Ca2CN2H2 (P-3m1, no. 164); r2SCAN meta-GGA; bulk modulus B 59 GPa
lithium orthoantimonate (C2/m, no. 12); GGA-PBEsol; bulk modulus B 88 GPa
YGeTaO6 (P-31c, no. 163), on the lattice of YTiTaO6; GGA-PBEsol; bulk modulus B 153 GPa
NiRu7 (Fm-3m, no. 225); SevenNet-0 (machine-learned potential); bulk modulus B 277 GPa
MoTi5CrN7 (R3m, no. 160); PET-OMat-S (machine-learned potential); bulk modulus B 274 GPa
CuAsN2 (I-42d); GGA-PBEsol; bulk modulus B 168 GPa
rock salt silver(I) chloride; vdW-DF2; bulk modulus B 49 GPa; vs experiment: bulk modulus = 44.03 GPa
GaB5N3As3 (Cm, no. 8); PET-OMAD-S (machine-learned potential); bulk modulus B 95 GPa
Ti2Te (P6_3/mmc, no. 194); GGA-PBEsol; bulk modulus B 104 GPa
Au4Ag2Li3 (C2/m); PET-OMat-S (machine-learned potential); bulk modulus B 73 GPa
Al4Ga2N3As3 (P3m1, no. 156); MACE-MPA-0 (machine-learned potential); bulk modulus B 91 GPa
Sn4Cu2La3 (C2/m, no. 12), on the lattice of La3Au2Sn4; r2SCAN meta-GGA; bulk modulus B 52 GPa
SrScS2 (R-3m), on the lattice of CaScS2; r2SCAN meta-GGA; bulk modulus B 108 GPa
MnWP2 (P63/mmc); r2SCAN meta-GGA (remark: doubtful); bulk modulus B 156 GPa
NiZnCe2N (P4/mmm, no. 123); HSE06 hybrid DFT; bulk modulus B 109 GPa
Bi2SrO4 (R-3m, no. 166); rev-vdW-DF2; bulk modulus B 54 GPa
Ag2CdGeSSe3 (P1); PET-OMAD-S (machine-learned potential); bulk modulus B 55 GPa
Zn6TeS5 (P31m, no. 157); PET-OMat-S+D3(BJ) (machine-learned potential); bulk modulus B 69 GPa
InSe2 (P-3m1); r2SCAN meta-GGA; bulk modulus B 53 GPa
Al2CoIr2ReTi2 (P-4m2, no. 115); r2SCAN meta-GGA; bulk modulus B 224 GPa
Hg2Au5Mg (I4/mmm, no. 139); r2SCAN meta-GGA; bulk modulus B 101 GPa
Rb2Ag2HfSe4 (C222); MACE-MPA-0 (machine-learned potential); bulk modulus B 20 GPa
lutetium oxybromide (Pmmn, no. 59); r2SCAN+D3(BJ); bulk modulus B 34 GPa
Au2V (P6/mmm, no. 191); MACE-MPA-0 (machine-learned potential) (remark: not the ground state); bulk modulus B 124 GPa
Hf3Ba4Se10 (I4/mmm, no. 139); PET-MAD-S 1.6 (machine-learned potential); bulk modulus B 56 GPa
PoSe2 (R-3m); rev-vdW-DF2; bulk modulus B 29 GPa
Zn2Hg2MgSe5 (C222_1, no. 20); PET-OMat-S (machine-learned potential); bulk modulus B 47 GPa
NiCo3Zr2Si4 (P-4m2, no. 115); PET-OMat-S (machine-learned potential); bulk modulus B 170 GPa
CsRbSn2O3 (R-3m); DFT-LDA; bulk modulus B 34 GPa
Mg3Y3RhCuZn (P-62c); PET-OMat-S (machine-learned potential); bulk modulus B 61 GPa
Bi2PtPdO8 (P2/m, no. 10); PET-OMat-S (machine-learned potential); bulk modulus B 150 GPa
Fe3Pd3Ni2 (Pmmm); SevenNet-0 (machine-learned potential); bulk modulus B 116 GPa